First-principles data

## ordered PdIn0.75Ga0.25 in R3
DFT (r2SCAN) results
L* value: 83
a* (CIELAB colour): -1
CIELAB yellow-blue coordinate b*: 8
chroma in the CIE L*a*b* colour space: 8

## Sc2CuZn5 in Cmcm
DFT (r2SCAN) results
L* value: 81
a* (CIELAB colour): 2
CIELAB yellow-blue coordinate b*: 18
chroma in the CIE L*a*b* colour space: 19